DFT-r2SCAN predicts that alpha-PbO2-type GeO2 (Pbcn) (at 300 K) has a median free path (heat carriers) of 74 nm, a median speed (heat carriers) of 4.3 km/s and a median lifetime (heat carriers) of 14 ps.
r2SCAN+rVV10 predicts that gold monosulfide (C2/m, No. 12) (at 300 K) has a lattice thermal conductivity (a) of 1.8 W/(m K), a lattice thermal conductivity (b) of 24 W/(m K) and a lattice thermal conductivity (c) of 2.1 W/(m K).
r2SCAN+rVV10 and HSE06 gives NaMnBi (P4/nmm, No. 129) a static permittivity of 13.8.
DFT-r2SCAN predicts that Ag3Mn3TiS8 (R-3m, No. 166) has a highest phonon frequency of 312 cm-1, a mean phonon frequency of 167 cm-1, a Debye temperature of the mean phonon frequency of 321 K, a widest phonon gap of 0 cm-1, a zero point energy of 31.1 meV/atom and an isochoric specific heat at 298 K of 0.442 J/(g K).
DFT-r2SCAN predicts that aluminium sulfide (R-3c, No. 167) has a mean phonon frequency (Al) of 279 cm-1 and a mean phonon frequency (S) of 277 cm-1.
DFT-r2SCAN predicts that Li2Al2Si3O10·2H2O (Fdd2, No. 43) has a rms displacement at 298 K (O, a) of 0.118 Å, a rms displacement at 298 K (O, b) of 0.118 Å and a rms displacement at 298 K (O, c) of 0.123 Å.
DFT-r2SCAN gives Sr2Cu2TeSeF2 (P4mm, No. 99) a static permittivity of 12.5.
r2SCAN+rVV10 gives Ga4BiAs3 (Amm2, No. 38) (at 600 K) (remark: metallic, and in good metals electrons carry most of the heat; the lattice part leaves out scattering by electrons, so may be too high) a lattice thermal conductivity of 6.0 W/(m K), an isotopically pure lattice thermal conductivity of 6.1 W/(m K), a lattice thermal conductivity in 100 nm grains of 4.0 W/(m K), a lattice thermal diffusivity of 3.6 mm²/s, an isochoric heat capacity of 1.66 MJ/(m³ K) and a heat capacity weighted anharmonic linewidth percent of frequency of 1.6.